Simulation summary

bare (111) surface of cubic bixbyite In₂O₃, surface In atom (bonded to 5 O, and to N of the adsorbate; 1.0 Å below the adsorbate-free surface's top heavy atom; one of 2 alike) beside intact adsorbed Hf(NMe2)4, coverage 0.56 per nm²
functional: r²SCAN+rVV10
shortest In–O bond: 2.14 Å
maximum bond distance r_max(In–O): 2.31 Å
indium–nitrogen bond distance to the adsorbate: 2.30 Å